DFT results

When Mg3VO4 (R-3m) is calculated with r2SCAN+U, without spin-orbit coupling, at 300 K, the density-of-states mass of the electrons is 0.39 mₑ and the density-of-states mass of the holes is 11.15 mₑ. When CuFeGaRhO5 (P3m1) is calculated with r2SCAN+U+rVV10, the theoretical band gap is 1.19 eV.